Simulation summary

According to DFT (PBEsol), IrCo<sub>6</sub> (space group R-3) has a spin polarization P close to the Fermi level of -27.62 % and a max. atomic spin moment m<sub>s</sub> of 1.502 μ_B.
At the DFT (PBEsol) level, NiAs-type CrSb (11-20) (3.9 Å thick layer) (remark: doubtful) shows a spin polarization P close to the Fermi level of 74.52 %.
According to DFT-LDA, MnTe (11-20) (space group P6<sub>3</sub>/mmc) (4.0 Å thick layer) (remark: doubtful) has a spin polarization P close to the Fermi level of -32.21 %.
At the PW91 level, Ga at the Al position (Ga<sub>Al</sub>) in Heusler VMn<sub>2</sub>Al (with 25% gallium) (remark: doubtful: the average over energy may be far from the value at the Fermi level itself, and can even change the other way) shows a spin polarization P close to the Fermi level of -70.63 %.
At the DFT (PBEsol) level, L12 Fe<sub>3</sub>Ni (remark: doubtful) shows a spin polarization P close to the Fermi level of -19.43 %.
According to DFT-LDA, Co<sub>3</sub>Pt<sub>2</sub>Ni<sub>3</sub> (space group P-4m2) (+0.8% biaxial strain in the (001) plane) has a spin polarization P close to the Fermi level of -42.85 % and a max. atomic spin moment m<sub>s</sub> of 1.630 μ_B.
According to optB88-vdW, L21 CrCo<sub>2</sub>Si (remark: doubtful: the average over energy may be far from the value at the Fermi level itself, and can even change the other way) has a spin polarization P close to the Fermi level of 95.55 %.
At the DFT (PBEsol) level, MnCoNi2 (space group F-43m) shows a spin polarization P close to the Fermi level of -51.28 % and a max. atomic spin moment m<sub>s</sub> of 2.898 μ_B.
According to DFT (PBEsol), Fe<sub>3</sub>Co (010) (space group Cmmm) (5.9 Å thick layer) has a spin polarization P close to the Fermi level of -52.31 % and a max. atomic spin moment m<sub>s</sub> of 2.691 μ_B.
At the DFT (PBEsol) level, tetrataenite (FeNi) (remark: doubtful) shows a spin polarization P close to the Fermi level of -39.35 %.
At the vdW-DF level, Mn2RuGe (space group F-43m) (remark: doubtful: the average over energy may be far from the value at the Fermi level itself, and can even change the other way) shows a spin polarization P close to the Fermi level of 79.42 %.
At the revPBE level, In at the Cr position (InCr) in rutile CrO<sub>2</sub> (1 out of 8) (remark: doubtful: the average over energy may be far from the value at the Fermi level itself, and can even change the other way) shows a spin polarization P close to the Fermi level of 99.37 %.
At the DFT (PBE) level, orthorhombic CoTe<sub>2</sub> (001) (space group Pnnm) (9.8 Å thick layer) shows a spin polarization P close to the Fermi level of 8.19 % and a max. atomic spin moment m<sub>s</sub> of 0.242 μ_B.
According to DFT (PBEsol), the (111) surface of L12 FeNi3 (space group Pm-3m) (6.0 Å film) (remark: doubtful) has a spin polarization P close to the Fermi level of -59.41 %.
According to DFT (PBEsol), CeRuPO (100) (space group P4/nmm) (4.0 Å thick layer) has a spin polarization P close to the Fermi level of 31.89 % and a max. atomic spin moment m<sub>s</sub> of 0.304 μ_B.
At the DFT-LDA level, Hf substituting for Ta in TaNbCo4 (space group F-43m) (1 in 4) (remark: doubtful: the average over energy may be far from the value at the Fermi level itself, and can even change the other way) shows a spin polarization P close to the Fermi level of -1.68 %.
At the DFT-LDA level, Heusler TiCo<sub>2</sub>Sn (remark: doubtful: the average over energy may be far from the value at the Fermi level itself, and can even change the other way) shows a spin polarization P close to the Fermi level of 59.83 %.
According to r2SCAN meta-GGA, IrPtAg<sub>2</sub> (space group Pmm2) has a spin polarization P close to the Fermi level of -10.09 % and a max. atomic spin moment m<sub>s</sub> of 0.333 μ_B.
According to DFT (PBEsol), SrBaRhO<sub>4</sub> (space group I4mm) (remark: doubtful) has a spin polarization P close to the Fermi level of -13.58 % and a max. atomic spin moment m<sub>s</sub> of 0.288 μ_B.
According to DFT (PBEsol), alpha-Fe (111) (8.9 Å thick layer) has a spin polarization P close to the Fermi level of 8.40 % and a max. atomic spin moment m<sub>s</sub> of 2.740 μ_B.